Simulation summary

formula & case & functional & remark & E_B(Cu 2p3/2) − E_B(substrate Cu 2p3/2) [eV] \\
\hline
bare Cu2O(111) & surface Cu atom (bonded to 2 O, and to Cl of the adsorbate; 0.5 Å below the adsorbate-free surface's top heavy atom) beside reacted Si2Cl6 (split into Cl4Si2 (on Cu and O) and 2 × Cl (on Cu)), coverage 0.81 per nm² & PBEsol ΔSCF on r²SCAN+rVV10 geometries & its lab check passed, but had no case like this; another termination may be more stable; the surface is metastable, as it has a lower form; other products may be lower; less sure, as electrons probably drifted into a level that the hole pulls down; less sure for a transition metal in a compound & -0.42 \\